Compound; Symmetry; Theory; Atomic volume [Å³ per atom]
orthorhombic ordered Ga0.6Al0.4Sb; No. 44; PET-OMat-S (machine-learned potential); 30.1
tetragonal Sc2CdSi2; No. 127; MS0; 18.6
hexagonal YW2B6; No. 191; r2SCAN+rVV10; 9.6
BaSrGa4; F-43m; r2SCAN meta-GGA; 23.8